Calculated properties

formula; system; theory; result
the product complex of the gas-phase ligand exchange TaCl5 + In(CH3)3 → Ta(CH3)Cl4 + In(CH3)2Cl; singlet; ωB97X-D3(BJ); "In–Cl separation for the bond created by the reaction 2.55 Å; Mayer bond index of the In-Cl bond that the reaction creates 0.45"
gas-phase complex formed between InCl3 and (CH3)2NNH2 before protolysis releases HCl and leaves In(CH3N(CH3)NH)Cl2; singlet; ωB97X-D3(BJ); "length of the In–Cl bond that is cleaved in the reaction 2.33 Å; MBO of the In–Cl bond that breaks in the reaction 0.95; length of the H–N bond that is cleaved in the reaction 1.02 Å; MBO of the H–N bond that breaks in the reaction 0.96; In–N separation for the bond created by the reaction 2.24 Å; Mayer bond index of the In-N bond that the reaction creates 0.47"
pre-reactive complex for gas-phase ligand exchange between MoCl5 and In(CH3)3 to form Mo(CH3)Cl4 and In(CH3)2Cl; doublet; ωB97X-D3(BJ); "In–Cl separation for the bond created by the reaction 2.85 Å; Mayer bond index of the In-Cl bond that the reaction creates 0.17"